Computed values

BaSSe(101) surface (space group P-1, No. 2) was studied in r2SCAN+rVV10, where its surface energy γ equals 0.44 J m⁻². As2KW2(001) surface (space group I4/mmm, No. 139) (a different cut) was studied in r2SCAN, where its surface energy γ equals 0.83 J m⁻². Within r2SCAN, Dy2Pd2TlTm3 (space group I-42m, No. 121) is found to have an atomic volume of 25.0 Å^3/atom. Se on Br's site in CuZnBr3 (space group C222) was studied in the study of a defect (r2SCAN+rVV10, against HSE06's band edges), where its E_f(defect) at E_F = (E_V + E_C)/2 for the most favorable chemical potentials equals 0.57 eV, its acceptor-related photoluminescence band maximum ħω_max equals 1.23 eV and its classical energy barrier to non-radiative capture at the defect equals 1.34 eV. A15 Nb3Sn (space group Pm-3n, No. 223) was studied in r2SCAN (remark: the magnetic order is undecided), where its magnetization M equals 0.13 μB/atom. Within RPBE, GaIrMg(101) surface (space group Pnma, No. 62) is found to have a non-dissociative CO adsorption energy with the RPBE functional of -1.93 eV. Within r2SCAN+D4, LiBiO2 (space group C2/c) is found to have a magnetization M of 0.00 μB/atom. Within r2SCAN+rVV10, La2PSb (space group R-3m, No. 166) is found to have a crystal density of 5.76 g/cm3, a formation energy ΔE_cp relative to the most competing phases of 30 meV per atom, a cohesive energy E_c of 5.34 eV atom⁻¹ and a density of states at the Fermi energy of 0.08 per eV per atom. A H_i center in Li4MgTe3 (space group Ibca, No. 73) was studied in r2SCAN, against HSE06's band edges, where its donor ionisation energy (E_C − E_D) equals 1.96 eV, its acceptor charge transition level referenced to the VBM equals 1.37 eV and its trap depth of the deepest defect level, relative to the nearest band edge equals 1.37 eV. AuBe5-type Pt5U(111) surface was studied in RPBE, where its E_ad of H using RPBE equals -0.67 eV, its RPBE-calculated adsorption energy E_ads for CO equals -1.86 eV and its E_ads(H) − E_ads(CO) (RPBE) equals 1.19 eV. CsNO2 (space group P2_1/c, No. 14) was studied in r2SCAN+rVV10, where its calculated band gap equals 2.66 eV. Within r2SCAN+rVV10, against HSE06's band edges, a H_i center in BaP3 (space group C2/m, No. 12) is found to have an interstitial hydrogen acceptor energy E_A − E_V of 1.17 eV. CdCsSe3Y (space group Cmcm, No. 63) was studied in the study of doping limits (r2SCAN, against HSE06's band edges), where its p-type Fermi-level pinning energy above the valence-band maximum equals 0.05 eV and its n-type doping limit below the CBM equals 0.70 eV. Within r2SCAN+rVV10, Hf2Se(0001) surface (space group P6_3/mmc, No. 194) (a different cut) is found to have a surface energy γ of 2.11 J m⁻². Within VASP (PBEsol with hybrid band edges), GaAs grown at 1000 °C with anion share 0.7, incorporating 40% GaP and 10^17.9 magnesium atoms per cm³ (remark: in holes, at the solubility limit) is found to have a log₁₀(doping limit/cm⁻³) of 18.90. NbPt8Ti (space group P-4m2, No. 115) was studied in r2SCAN, where its magnetization M equals 0.00 μB/atom.